When orthorhombic InMg2Rh3 (#65) (uniaxial ε_[100] = -2.25%, ε_⊥ = 0) is calculated with r²SCAN, the average distance from each atom to its closest neighbor is 2.671 Å, the shortest center-to-vertex distance in the Rh coordination polyhedron is 2.671 Å and the maximum first-shell Rh–neighbour separation r_max is 2.728 Å.
We ran HISS on monoclinic Ag2InMnO4 (#12) (remark: doubtful) and found that its calculated E_g is 2.72 eV.
We ran HISS on hexagonal AlSi3Sr2 (#187) (lattice fixed to that of Sr2Ga3Al) and found that its calculated E_g is 0.00 eV.
We ran r²SCAN on tetragonal CuNiP2Y (#119) (lattice fixed to that of CaCuNiP2) and found that its density of states within about 0.2 eV of the Fermi energy is 0.420 states/eV per atom, its direction-averaged Drude plasma frequency is 3.776 eV, its intraband plasma energy for polarisation parallel to the basal plane is 3.506 eV, its c-axis Drude plasma frequency is 4.266 eV, its bulk resistivity × MFP, directional mean is 15.15 10⁻¹⁶ Ω m² and its ρ_0λ within the basal plane is 20.49 10⁻¹⁶ Ω m².
When tetragonal CuInNi2 (#123) is calculated with revTPSS, the density of states within about 0.2 eV of the Fermi energy is 0.362 states/eV per atom and the average Fermi velocity is 4.337 10⁵ m/s.
We ran r²SCAN+D3(BJ) on ZrSnBr8 (P2) and found that its E_f is -1.37 eV/atom.
When WCo3AlCu (I4/mmm) is calculated with GGA-PBEsol, the density of states within about 0.4 eV of the Fermi energy is 0.987 states/eV per atom, the degree of spin polarisation around E_F is -20.92 %, the Voigt–Reuss–Hill shear modulus is 106.1 GPa, the isotropic Young's modulus in the Voigt–Reuss–Hill (VRH) scheme is 274.2 GPa, the maximum phonon frequency at Γ (simulation cell) is 350.4 cm-1 and the largest local spin magnetic moment μ_spin is 0.609 Bohr magnetons.
We ran r²SCAN on rhombohedral TaW3 (#166) (lattice fixed to that of W3Fe) and found that its density of states within about 0.4 eV of the Fermi energy is 0.347 states/eV per atom and its maximum phonon frequency at Γ (simulation cell) is 238.4 cm-1.
When Ti2MoAl (Fm-3m) is calculated with r²SCAN, the elastic stiffness coefficient c44 is 66.36 GPa, the Poisson's ratio (Voigt–Reuss–Hill average) is 0.335, the longitudinal acoustic velocity (polycrystalline average) is 6.434 km/s, the aggregate shear-wave velocity V_S is 3.202 km/s and the Debye temperature Θ_D from the average sound velocity is 425.2 K.
When cubic AlNi2 (#227) is calculated with r²SCAN, the average volume per atom is 11.8 Å^3/atom.
When trigonal La3Sb2Se (#164) is calculated with WC, the E_f is -1.54 eV/atom.
When trigonal ordered Ga0.625Al0.375P0.625As0.375 (#156) is calculated with DFT-LDA (remark: doubtful: it includes the strain energy of another functional's geometry), the E_f is -0.43 eV/atom.
When tetragonal ordered Cd0.6Hg0.4Se (#119) (-2% [100] uniaxial strain) is calculated with HSE12, the calculated E_g is 0.93 eV.
We ran rMGGAC on rhombohedral AgCu2Sn4 (#166) (remark: doubtful) and found that its density of states within about 0.2 eV of the Fermi energy is 0.401 states/eV per atom.
We ran HSE on orthorhombic Mg2O7SrTi2 (#44) (-1% [100] uniaxial strain) and found that its calculated E_g is 3.80 eV.
When tetragonal Cu6S2Se (#139) is calculated with PBEsol+U, the Voigt–Reuss–Hill shear modulus is 25.62 GPa, the isotropic Young's modulus in the Voigt–Reuss–Hill (VRH) scheme is 70.93 GPa, the elastic stiffness coefficient c11 is 142.9 GPa, the elastic stiffness coefficient c12 is 69.83 GPa, the elastic stiffness coefficient c13 is 91.38 GPa and the elastic stiffness coefficient c33 is 126.7 GPa.
When tetragonal ordered Ge0.75Si0.25 (#115) (-1.5% [001] uniaxial strain) is calculated with r²SCAN, the average transverse strain is 0.384 %.
When tetragonal Au2LaSn2 (#139) is calculated with HSEsol, the calculated E_g is 0.00 eV.
When orthorhombic MgS4Sr (#23) is calculated with AFQMC, the cohesive energy per atom is 3.850 eV/atom.
When orthorhombic ordered Mg0.8Zn0.2O (#71) is calculated with WC (remark: without LO-TO splitting), the top zone-centre optical mode is 606 cm-1.
We ran HLE16 on orthorhombic Hg2SSe2Zn (#44) (lattice fixed to that of Cd2ZnSSe2) (remark: doubtful) and found that its average ε_∞ is 7.056 and its polarization-averaged long-wavelength refractive index is 2.656.
When orthorhombic ordered Ta1.5Nb1.5Pt (#25) is calculated with HSE, the E_f is -0.51 eV/atom.
When tetragonal InNbNi2 (#123) is calculated with HSE, the calculated E_g is 0.00 eV.
We ran r²SCAN on tetragonal Al6As5P (#115) (at 2 GPa) and found that its relative volume change is -2.385 %.